DFT results

According to DFT (r2SCAN), LuScSi2Se7 (C2) (at 8 GPa) has an atomic volume of 23.1 Å^3/atom.